1. CoLa3SiS7 (P6_3): r2SCAN shifted to the HSE06 gap calculated absorption onset energy minus bandgap 0.97 eV, direct-transition absorption onset at α = 10 × 10⁴ cm⁻¹ 3.24 eV, α at 589 nm (direct transitions only) 0.20 per μm, ideal PCE at 0.5 μm absorber thickness (direct transitions only) 9.0 %
2. RhPtNiO6 (P-31c): r2SCAN+U DOS at the Fermi level (SOC included) 0.37 per eV per atom
3. Sc3NS2 (P-3m1): r2SCAN meta-GGA N_3d(E_F) of Sc in states/(eV·Sc atom) 0.63, N_2p(E_F) of N in states/(eV·N atom) 0.077, N_3p(E_F) of S in states/(eV·S atom) 0.067
4. AuSiF6 (P-1): r2SCAN meta-GGA magnetic moment per atom 0.00 μB per atom
5. Ti4Ir2Zn3 (C2/m): r2SCAN meta-GGA (remark: elastically unstable) 11 component of the elastic stiffness tensor in Voigt notation 247 GPa, 12 component of the elastic stiffness tensor in Voigt notation 125 GPa, 13 component of the elastic stiffness tensor in Voigt notation 108 GPa, 22 component of the elastic stiffness tensor in Voigt notation 238 GPa, 23 component of the elastic stiffness tensor in Voigt notation 101 GPa, 33 component of the elastic stiffness tensor in Voigt notation 147 GPa
6. Ra2CmO4 (Pbam): r2SCAN meta-GGA nearest-neighbour distance d(Cm–O) 2.10 Å, closest Ra–O contact distance 2.74 Å
7. LaYMo2C3 (Cm): r2SCAN meta-GGA resistivity–mean free path product along the worst axis 30.2 ×10⁻¹⁶ Ω m²
8. AlMoSi (Fdd2): r2SCAN meta-GGA Mo-site V_zz -6.84 ×10²¹ V/m², molybdenum electric field gradient (EFG) asymmetry parameter 0.12, unsigned quadrupole coupling constant (QCC) of Mo 3.64 MHz, highest nuclear quadrupole resonance frequency of molybdenum 1.09 MHz, Al-site V_zz -2.26 ×10²¹ V/m², aluminum electric field gradient (EFG) asymmetry parameter 0.01
9. EuRhTeO6 (P-31c): r2SCAN meta-GGA average Bader charge of Eu 2.13 e, average Bader charge of Rh 1.48 e, average Bader charge of Te 3.36 e, average Bader charge of O -1.16 e
10. Pd5ScCa4 (P4/mmm): r2SCAN meta-GGA N_3d(E_F) of Ca in states/(eV·Ca atom) 0.28, N_3d(E_F) of Sc in states/(eV·Sc atom) 0.77, N_4d(E_F) of Pd in states/(eV·Pd atom) 0.15
11. Sn2Sr5Te2 (Cmce): r2SCAN+rVV10 calculated direct gap E_g^dir 1.08 eV, calculated band gap in the presence of spin-orbit coupling 1.03 eV
12. Sn2Pd3P (Cmc2_1): r2SCAN meta-GGA reflectance at 450 nm 55 %, reflectance at 550 nm 57 %, reflectance at 633 nm 59 %, reflectance at 650 nm 60 %
13. Sn4Fe2La3 (C2/m), 119Sn Mössbauer spectrum: r2SCAN meta-GGA mean IS (vs. CaSnO3 or SnO2) 1.89 mm/s
14. C10H24CoN2O16S2 (P-1): r2SCAN+U+rVV10 shifted to the HSE06 gap direct-transition absorption onset at α = 1 × 10⁴ cm⁻¹ 4.37 eV, calculated absorption onset energy minus bandgap 0.06 eV, direct-transition absorption onset at α = 10 × 10⁴ cm⁻¹ 4.71 eV, α at 589 nm (direct transitions only) 0.00 per μm, ideal PCE at 0.5 μm absorber thickness (direct transitions only) 0.0 %
15. ZrNiP (P-6m2): r2SCAN meta-GGA interband contribution to ε_2 at 3 eV 13, interband contribution to ε_2 at 5 eV 12
16. PuAc2TlO8 (P2/m): r2SCAN shifted to the HSE06 gap n(0) 2.22, optical permittivity ε_opt 4.92, index of refraction n for 589 nm light 2.34, birefringence Δn at long wavelengths 0.250, 589 nm birefringence 0.266, Abbe number 12
17. PaTl2LiS4 (P2/m): r2SCAN+rVV10 formation energy -1.26 eV per atom
18. MoMn2GeN (P4/mbm): r2SCAN meta-GGA maximum integrated spin magnetization within an atomic sphere 2.82 μB, energy of the lowest competing magnetic order relative to the lowest altermagnetic order -13 meV per magnetic atom
19. MnCu5 (C2/m): r2SCAN meta-GGA avg. Bader vol. (Mn) 11.1 Å3, avg. Bader vol. (Cu) 12.2 Å3
20. NbSc12C7 (R-3): r2SCAN meta-GGA number of electrons in occupied 3d states per Sc atom 1.7, E_F-referenced center of mass of the occupied Sc 3d partial DOS -1.76 eV, number of electrons in occupied 4d states per Nb atom 3.8, number of electrons in occupied 2p states per C atom 3.5, E_F-referenced center of mass of the occupied C 2p partial DOS -2.39 eV
21. ordered CoGa0.5Al0.5 (Fm-3m): r2SCAN meta-GGA closest Co–Al contact distance 2.46 Å, closest Co–Ga contact distance 2.46 Å
22. CuGdSrTeSe2 (Cmcm): r2SCAN+rVV10 Sr-site V_zz -3.14 ×10²¹ V/m², strontium electric field gradient (EFG) asymmetry parameter 0.33, unsigned quadrupole coupling constant (QCC) of Sr 23.2 MHz, highest nuclear quadrupole resonance frequency of strontium 3.83 MHz, Gd-site V_zz 3.51 ×10²¹ V/m², gadolinium electric field gradient (EFG) asymmetry parameter 0.86
23. C4H6HgN8 (I41/a): r2SCAN+rVV10 shifted to the HSE06 gap n(0) 1.72, optical permittivity ε_opt 2.96, index of refraction n for 589 nm light 1.75, birefringence Δn at long wavelengths 0.030, 589 nm birefringence 0.033, Abbe number 42
24. Sc2Pd4CuSn (R-3m): r2SCAN meta-GGA 11 component of the elastic stiffness tensor in Voigt notation 212 GPa, 12 component of the elastic stiffness tensor in Voigt notation 110 GPa, 13 component of the elastic stiffness tensor in Voigt notation 95.9 GPa, 33 component of the elastic stiffness tensor in Voigt notation 221 GPa, 44 component of the elastic stiffness tensor in Voigt notation 20.6 GPa, 14 component of the elastic stiffness tensor in Voigt notation -29.6 GPa